First-principles data

marcasite-type RuP2 (#58) by PBE0 → calculated band gap 1.69 eV; vs experimental value: optical gap 1.0 eV (ceramic, 298 K, approximate, sintered, diffuse reflectance)
C15 CaAl2 (Fd-3m) by GGA-PBE → lattice constant a 8.014 Å; vs experimental value: a = 8.038 Å (Cu2Mg type)
TaPt3 (P21/m), on the r2SCAN structure by RPA → energy of formation -0.76 eV/atom
NaCl-type LiBr by HSE → lattice constant a 5.477 Å; vs experimental value: a = 5.501 Å (NaCl structure, 299 K)